Computed values

Calculations on AgAu2Pd5 (Cmmm, #65) with OFR2 (remark: doubtful: it includes the strain energy of another functional's geometry) yield a mixing energy relative to Pd5Ag3 and Pd5Au3 in the Cmmm structure of -11.10 meV per atom. With rVV10, we obtain for Ag2AuPd5 (Cmmm, #65) (remark: doubtful: it includes the strain energy of another functional's geometry) a mixing energy relative to Pd5Ag3 and Pd5Au3 in the Cmmm structure of -2.655 meV per atom.